When a surface Hf atom (bonded to 6 O, and to O of the adsorbate; 3.2 Å below the adsorbate-free surface's top heavy atom) beside intact adsorbed acetylacetone (enol) on OH-terminated amorphous HfO2 (6.7 OH nm⁻²) (areal coverage of 0.84 per square nanometer) is calculated with r2SCAN ΔSCF on r2SCAN+rVV10 geometries (remark: its lab check passed, but had no case like this; one small patch, and a learned potential made the glass; less sure for a transition metal in a compound), the Hf 4f7/2 BE shift from the substrate signal is 0.32 eV, the initial-state contribution to the Hf 4f7/2 core-level shift relative to the substrate peak is 0.24 eV and the core-hole screening contribution to the Hf 4f7/2 BE shift relative to the substrate signal is 0.08 eV.